Simulation summary

HSE06 predicts that trigonal In2 Se1 in P-3m1 (-0.5% biaxial strain in the (11-20) plane) has a minimum optical phonon frequency ω_min at the Γ point (imaginary modes negative) of 78.55 1/cm.
HSE06 predicts that rhombohedral F6 Mn1 Sr1 in R-3m has a minimum optical phonon frequency ω_min at the Γ point (imaginary modes negative) of 12.37 1/cm.
SCAN+rVV10 gives trigonal Br6 Cs1 Sb1 Zn1 in P312 (remark: doubtful) a hole effective mass (harmonic mean over directions) of 4.901 m_0.
r²SCAN gives tetragonal O4 Sc1 Ta1 in I41/a an E_f of -3.4 eV per atom.